Computed values

cuprite (Cu₂O), Gd dopant on a Cu site by r²SCAN with HSE06 band edges (remark: a further charge may be stable) → highest stable defect charge state 2 e, lowest charge state that is stable 1 e
bare (0001) face of ruthenium, MoCl5 adsorbed on a full inhibitor layer of butanal (bound by butanal → C4H7O* + ½ H2; 3.8 per nm²), surface cell area 1.57 nm², p = 10 Pa by transition-state theory on r²SCAN+rVV10 (remark: not checked against measurements; it binds more strongly between the inhibitors; the adsorbed precursor is ionized, so this holds only at about one per cell; with estimated vibrations) → log10 of the equilibrium fractional coverage by the intact molecule at 400 °C, ignoring reactions -2.9
gas-phase reaction Ru(C2H5)Cp(CO) + HOSiH2OSiH2OH → RuH(OSiH2OSiH2OH)(C2H5)Cp(CO), second reactant: a molecular model of a pair of neighbouring silanols; surface modeled: silica by transition-state theory with Eckart tunneling on ωB97M-V//ωB97X-D3(BJ) (remark: not checked against measurements; a proton relay through the neighboring OH wasn't searched, and can be far lower) → high-pressure-limit log₁₀(reaction efficiency per collision) at 100 °C -17.4, high-pressure-limit log₁₀(reaction efficiency per collision) at 200 °C -15.4, high-pressure-limit log₁₀(reaction efficiency per collision) at 300 °C -14.0, high-pressure-limit log₁₀(reaction efficiency per collision) at 400 °C -13.0
hydroxylated (1̄11) surface of monoclinic ZrO₂, with 4.5 bridging OH groups per nm², reaction [C5H13O2Si]* + Ru(tmm)(CO)3 → [C5H13O2Si]Ru(tmm)(CO)2* + CO (Ru(tmm)(CO)3 = tricarbonyl(trimethylenemethane)ruthenium) at a full inhibitor layer of trimethoxy(propyl)silane (bound by Si(nPr)(OMe)3 + H* → SiC5H13O2* + CH4O; 2.3 per nm²), surface cell area 1.33 nm² by rev-vdW-DF2//r²SCAN+rVV10 (remark: not checked against measurements; from a constrained structure, not a true saddle) → transition-state energy relative to the separated reactants 4.32 eV, activation barrier from the adsorbed state 4.71 eV
pristine surface of amorphous InGaZnO₄, N atom (bonded to 2 C and Zr, and to Zn of the surface) of intact adsorbed Zr(NMe2)4, at a coverage of 0.86/nm² by r²SCAN on r²SCAN+rVV10 geometries (remark: one small patch, and a learned potential made the glass; partly dissociated, with a bond stretched by over 18%) → ground-state q_Bader(N) -1.28 e, net Bader charge of the core-ionized nitrogen atom, core-hole charge included -1.21 e, gain in QTAIM electron population of the adsorbate due to the core hole (exaggerates the charge transfer) 0.28
CH₃NC(CH₃)NC_ads on nickel (111) by rev-vdW-DF2 → shortest adsorbate-to-substrate C–Ni bond distance 1.89 Å, shortest adsorbate-to-substrate N–Ni bond distance 1.94 Å, length of the longest C-N bond within the adsorbed species 1.46 Å, r(C–C) within the adsorbate 1.51 Å
a-SiO₂ (4.1 OH/nm²), Mo(C6H6)2 adsorbed on a full inhibitor layer of acetic acid (bound by AcOH + OH* → C2H3O2* + H2O; 3.4 per nm²), less one molecule per cell,, surface cell area 1.45 nm², p = 10 Pa by transition-state theory on rev-vdW-DF2//r²SCAN+rVV10 (remark: not checked against measurements; a structure isn't fully relaxed; one patch of a glass that a learned potential made; the slab has a lower form; with estimated vibrations) → log10 of the equilibrium fractional coverage by the intact molecule at 250 °C, ignoring reactions -8.5
gas-phase reaction Sn(nPr)4 → Sn(nPr)3 + nPr by a collision-limit estimate on r²SCAN-D4//PBE0-D3(BJ) (remark: not checked against measurements) → log₁₀ of the upper-bound high-pressure-limit rate coefficient in s⁻¹ at 200 °C -5.3, log₁₀ of the upper-bound high-pressure-limit rate coefficient in s⁻¹ at 300 °C -0.5, log₁₀ of the upper-bound high-pressure-limit rate coefficient in s⁻¹ at 400 °C 2.8
the reaction CH3CH* → CH3C* + H* on Al/Ni-terminated NiAl(110) by optB88-vdW//rev-vdW-DF2 (remark: not checked against measurements) → reaction energy with each species adsorbed separately -0.32 eV
HfO₂/Si(001) stack, O atom (bonded to 3 Hf at 1.99 to 2.23 Å; 6.1 Å into the amorphous HfO2 from the interface) in a stack by hybrid DFT (HSE06) (remark: one small model of the interface) → IAO partial charge on O in the ground state -0.74 e
Zr substituting for one Al atom in the outermost atomic layer of Al-terminated θ-CuAl₂(001) by rev-vdW-DF2 (remark: this method missed its lab check on pure metals) → formation energy of substitutional Zr on the Al site (referenced to the elemental solids) -0.12 eV, E_seg (vs. equivalent site 4.7 Å deep, negative when this site is preferred) 0.40 eV
HCO adsorbed on the Si-terminated (112) surface of tetragonal MoSi₂ by RPBE//rev-vdW-DF2 (remark: the same calculation in rev-vdW-DF2 missed its lab check) → formation energy relative to CH₄(g), H₂O(g) and H₂(g) 1.95 eV
O vacancy next to 2 substitutional N on 2 neighboring O sites, near the interface of amorphous SiO₂ on amorphous InGaZnO₄, distance from interface 2 into the amorphous InGaZnO₄: 1.2 Å by HISS (remark: one site in one model; the same calculation in HSE06 missed its lab check) → defect level (+1/0) above E_V of a-InGaZnO₄ 1.49 eV
Al-doped HfO2/SiO2 on Si(001), mean line of the regular O atoms inside the amorphous HfO2 in a stack by r²SCAN ΔSCF on HSE06 geometries (remark: one small model of the interface; includes this model's interface dipole) → O 1s core-level binding energy referenced to the Si VBM, calibrated against one measured line 531.18 eV
N-terminated rock-salt TiN(111) / bcc W(110) junction, bottom-up, matched 9:10 in-plane cells, ≤ 0.9% lattice strain, aligned close-packed directions by PBEsol + Landauer transport (remark: the same calculation in r2SCAN missed its lab check on sharp joins of pure metals; an idealized interface) → AR 1.42 fΩ m², mean electron reflection coefficient for incidence from the bottom TiN layer 67.9 %, average electron reflection coefficient, incident from the top W 52.7 %, Landauer–Büttiker conductance per unit area 0.4243 ×10¹⁵ S/m²
ferroelectric orthorhombic HfO₂, Hf vacancy, total spin moment of 0 μB in the -2 charge state and 1 μB in the -3 charge state, with a metastable structure in the -3 charge state by HISS (remark: a lower electronic state was found; one charge is never the lowest (negative U); such values missed their lab check) → Franck–Condon energy E_FC in final charge state -2, from the ground-state geometry of initial charge state -3 3.60 eV
zero-bias MIM junction of FE Hf₀.₅Zr₀.₅O₂(001) (Pca2_1) with W(110) on both sides, 8 cation planes thick, ordered alloy, bcc W strained to fit the film, abrupt single-domain model, polarization counted from cubic fluorite, with 1/6 O added for each outermost cation at its top interface, at the bottom electrode by r²SCAN+rVV10 (remark: this method missed its lab check; includes any change in the interface's bonding) → electron barrier change ΔΦ_n upon polarization switching (away from the electrode minus toward it) -0.27 eV, thick-film-scaled change in the interfacial barrier E_C − E_F on ferroelectric switching (P away from minus toward the electrode) -0.25 eV, effective screening length λ -0.020 Å
non-crystalline Si₃N₄ with 4.3 surface NH₂ and 4.3 surface NH per square nanometer, reaction N-H* + Ru(EtCp)(NC4H4) → N-Ru(EtCp)* + pyrrole (Ru(EtCp)(NC4H4) = (ethylcyclopentadienyl)(pyrrolyl)ruthenium) at a full inhibitor layer of acetylacetone (enol) (bound by Hacac + NH2* → C5H7O2* + NH3; 3.4 per nm²), less one molecule per cell,, surface cell area 1.16 nm², p = 10 Pa by transition-state theory on optB88-vdW//r²SCAN+rVV10 (remark: not checked against measurements; its edge-sharing tetrahedra may be unusually reactive; one patch of a glass that a learned potential made; the slab has a lower form; with estimated vibrations) → log10 of the net rate per site in s⁻¹ at 150 °C, for this reaction in the absence of competing ones -17.4, log10 of the net rate per site in s⁻¹ at 250 °C, for this reaction in the absence of competing ones -14.4, log10 of the net rate per site in s⁻¹ at 350 °C, for this reaction in the absence of competing ones -12.4
Si [Fd3̄m, #227], interstitial Cr at the perfect 60° dislocation, Burgers vector 1/2⟨110⟩, line along ⟨110⟩, glide plane (111), core structure: glide set, with a 5/7 ring and its core atoms paired along the line, one defect per 15.4 Å of line by DFT (r2SCAN) → shortest interatomic distance from Cr in the bulk crystal (charge state +1) 2.47 Å, Lowdin charge of Cr, bulk defect in charge state +1 0.72 e, Hirshfeld moment on the Cr atom in the bulk crystal (q = +1) 3.52 Bohr magnetons
one Zn atom filling a single Ti vacancy 1.0 Å beneath the Si-terminated (111) facet of TiSi₂ (C54), indexed with a < b < c by BEEF-vdW on rescaled rev-vdW-DF2 geometries (remark: the same calculation in rev-vdW-DF2 missed its lab check on pure metals; the clean surface is partly reconstructed) → formation energy of substitutional Zn on the Ti site (referenced to the elemental solids) 2.17 eV, E_seg (vs. equivalent site 4.7 Å deep, negative when this site is preferred) -1.28 eV
thermal ALD of Ir on Ir(111) from Ir(CH2CHCH2)3, then NH3, then H2, doses: 10 Pa for 2 s then 100 Pa for 10 s then 100 Pa for 10 s, with 5 s purges by a mean-field microkinetic model on r²SCAN+rVV10//rev-vdW-DF2 (worse than guessing on published processes) (remark: this model missed its lab check; the precursor already loosens a ligand as it lands; the model has no sink for the precursor's carbon, so any that stays limits growth; unlimited, CVD-like growth from an endless supply of gas, with solid C favoured) → net Ir deposition per ALD cycle at 400 °C 3.6 atoms/nm²
O vacancy close to the Si(110)/SiO₂ interface, 4.7 Å into a-SiO₂ from interface 2, 2 Si neighbors, E_F = E_VBM(Si), O₂ molecule reference by hybrid DFT (HSE06) (remark: one site in one model; not checked against measurements) → E^f (q = +2) 6.99 eV, E^f (q = +1) 7.59 eV, E^f (q = 0) 5.09 eV
cubic diamond (C), Si-vacancy complex, most stable configuration of each charge state by DFT (r2SCAN) → lowest of the three principal elastic dipole components, charge -1, Fermi level pinned to the VBM (positive = lattice dilation) -21.9 eV, elastic dipole P_mid (intermediate eigenvalue, positive for outward expansion of the crystal), charge -1, E_F = VBM 20.9 eV, largest elastic dipole eigenvalue at charge -1, Fermi energy at the valence-band maximum (positive if the lattice expands) 26.8 eV
WC [P6̄m2, #187], free-standing 0.6 nm diameter [2-1-10] nanowire, 8-atom W₄C₄ repeat unit by PBEsol on rescaled r²SCAN geometries (remark: not checked against measurements) → per-atom excess energy E_exc vs. bulk (0 K) 1.816 eV per atom, excess energy normalized by the nominal surface area at 0 K 4.24 J m-2
bare TiN(100) surface, surface Ti atom (bonded to 5 N, and to N of the adsorbate; 0.2 Å below the adsorbate-free surface's top heavy atom) beside reacted trisilylamine (rearranged), at a coverage of 0.86/nm² by PBEsol ΔSCF on r²SCAN+rVV10 geometries (remark: its lab check passed, but had no case like this; other products may be lower) → Ti 2p3/2 BE shift from the substrate signal -0.14 eV
(101̄0)-cut slab of B4 (wurtzite, P63mc) AlN with 6 cationic layers and vacuum on both sides, bare surfaces by HSE06 on r²SCAN+rVV10 geometries (remark: not checked against measurements) → E_surf (mean of both faces) 2.36 J m-2, relative energy (bulk P63mc wurtzite taken as zero) 378.3 meV per cation, absolute difference in E_vac between the top and bottom surfaces 0.00 eV
tetragonal (P42/nmc) Hf₀.₅Zr₀.₅O₂ co-doped with 6.25 at.% Y and 6.25 at.% Ta (cation basis), lattice-matched to the polar phase's (001) plane under -2% biaxial strain, own minimum-energy orientation, cation disorder from a single Hf₁₄Zr₁₄Y₂Ta₂O₆₄ SQS by DFT (PBEsol) (remark: not checked against measurements) → pseudocubic lattice parameter, shortest axis 4.943 Å, intermediate-length cell edge in the pseudocubic setting 5.142 Å, longest pseudocubic lattice parameter 5.186 Å
In-Ga-Zn oxide (amorphous, 10:1:1 metal atomic ratio), O atom (bonded to 3 In; 1.64 Å from the defect) at interstitial H (charge +1; as a hydroxyl; nearest metals In at 2.7 Å, In at 2.7 Å, In at 2.8 Å, In at 2.8 Å and In at 2.9 Å) by DFT (r2SCAN) (remark: such values missed their lab check; a learned potential made the glass) → ¹⁷O quadrupolar coupling constant C_Q 4.05 MHz, electric field gradient asymmetry parameter 0.81
second transition state in the aqueous cleavage of the In-O bond of In(OH)2(H2O)-OIn(OH)2(H2O) (a cluster model of In2O3) by two HF, 3 further explicit waters, etchant at 1 mol/L, its parts already together, a path on which the metal first binds the new group; at this point: In-O breaks by B3LYP-D4/C-PCM → d(In–O) for the bond to the leaving group 3.044 Å, imaginary frequency magnitude 87 cm⁻¹
short-circuited metal-insulator-metal stack (metal: Mo(110), insulator: wurtzite Al₀.₆₇Sc₀.₃₃N(0001)), 8 cation planes thick, ordered alloy with zigzag chains of the rarer cation, bcc Mo strained to fit the film, abrupt single-domain model, with 1 N added for each outermost cation at its top interface, polarized toward the top interface by TASK on r²SCAN+rVV10 geometries (remark: not checked against measurements) → internal electric field along the film normal (positive along the polarization) 6.0 MV/cm
free-standing (010) slab of polar orthorhombic (Pca21) Hf₀.₅Zr₀.₅O₂ with 2 cation layers, polar c axis, alternating Hf/Zr planes, 2 × (O → 2 F) per 27 Å² surface cell on each side by r²SCAN+rVV10 (remark: not checked against measurements; it may have no barrier to the lower form; only metastable) → E_surf (mean of both faces, relative to the crystal and free HF and H2O at 0 K) -0.89 J m-2, relative energy (references: monoclinic P21/c bulk, free HF and free H₂O, 0 K) -701.0 meV per cation, ΔE above the lowest-energy configuration found for the same film 352 meV per cation, absolute difference in E_vac between the top and bottom surfaces 0.00 eV
wurtzite GaN [P6₃mc, #186], N interstitial, defect charge of +3 by DFT (r2SCAN) → Bader charge on a single N atom at 0.0 Å from the defect centre -0.08 e, Bader charge on a single N atom at 1.1 Å from the defect centre -0.25 e, Bader charge on a single Ga atom at 2.3 Å from the defect centre 1.61 e, q_Bader(Ga) averaged over 2 atoms 2.5 Å from the defect center 1.55 e, q_Bader(N) averaged over 4 atoms 2.7 Å from the defect center -1.56 e, q_Bader(Ga) averaged over 2 atoms 3.0 Å from the defect center 1.64 e